When monoclinic HfZr₄C₂N₃ (Cm) (biaxially strained by -0.8% in the (001) plane) is calculated with PBE, the near-Fermi-level density of states (DOS, window half-width ≈ 0.2 eV) is 0.249 states/eV per atom, the total energy per atom referenced to zero strain is 2.676 meV/atom and the ⟨σ_∥⟩ (tension positive) is -4.407 GPa.
We ran PBEsol on Ba3Al2Si2 (Immm) (+0.5% biaxial strain in the (001) plane) and found that its near-Fermi-level density of states (DOS, window half-width ≈ 0.2 eV) is 0.517 states/eV per atom, its total energy per atom referenced to zero strain is 0.286 meV/atom and its ⟨σ_∥⟩ (tension positive) is 0.375 GPa.
When B2 LuIr (biaxially strained by +0.5% in the (001) plane) is calculated with PBEsol (remark: doubtful), the near-Fermi-level density of states (DOS, window half-width ≈ 0.2 eV) is 0.219 states/eV per atom and the Fermi velocity averaged over the Fermi surface is 2.459 10⁵ m/s.
We ran optB88-vdW on tetragonal NbAg (P4/mmm) (biaxially strained by -1.5% in the (001) plane) and found that its near-Fermi-level density of states (DOS, window half-width ≈ 0.2 eV) is 0.856 states/eV per atom and its Fermi velocity averaged over the Fermi surface is 5.784 10⁵ m/s.
We ran revTPSS on Al (at 8 GPa) and found that its near-Fermi-level density of states (DOS, window half-width ≈ 0.2 eV) is 0.363 states/eV per atom and its Fermi velocity averaged over the Fermi surface is 14.61 10⁵ m/s.
We ran PBE on hcp Co (P63/mmc) (remark: doubtful) and found that its near-Fermi-level density of states (DOS, window half-width ≈ 0.2 eV) is 0.869 states/eV per atom and its degree of spin polarisation around E_F is -66.27 %.
When hexagonal NbWS₄ (P6̄m2) (biaxially strained by +0.5% in the (0001) plane) is calculated with GFN1-xTB (tight binding), the near-Fermi-level density of states (DOS, window half-width ≈ 0.2 eV) is 0.751 states/eV per atom, the total energy per atom referenced to zero strain is 0.601 meV/atom and the ⟨σ_∥⟩ (tension positive) is 0.951 GPa.
We ran optB86b-vdW on a nanosheet of CoPtBr₄ and found that its near-Fermi-level density of states (DOS, window half-width ≈ 0.2 eV) is 1.187 states/eV per atom, its degree of spin polarisation around E_F is -37.87 % and its maximum spin magnetic moment on a single atom is 2.161 Bohr magnetons.
When monoclinic MoReS₄ (Pm) (biaxially strained by +2% in the (001) plane) is calculated with PBE+D3(BJ) (remark: doubtful: the average over energy may be far from the value at the Fermi level itself, and can even change the other way), the near-Fermi-level density of states (DOS, window half-width ≈ 0.2 eV) is 0.541 states/eV per atom.
We ran WC on NiAs-type MoN (P63/mmc) (+2.25% biaxial strain in the (0001) plane, other dimensions held) and found that its near-Fermi-level density of states (DOS, window half-width ≈ 0.2 eV) is 0.480 states/eV per atom and its Fermi velocity averaged over the Fermi surface is 6.705 10⁵ m/s.
When CeB6 (Pm-3m) is calculated with r2SCAN, the near-Fermi-level density of states (DOS, window half-width ≈ 0.2 eV) is 0.687 states/eV per atom, the degree of spin polarisation around E_F is 77.21 % and the maximum spin magnetic moment on a single atom is 0.877 Bohr magnetons. As measured, it has an ordered moment of 0.7 μB (CaB6 type, for Ce, 1.3 K).
When hexagonal Pt₂Si (P6₃/mmc) is calculated with rSCAN, the near-Fermi-level density of states (DOS, window half-width ≈ 0.2 eV) is 0.359 states/eV per atom.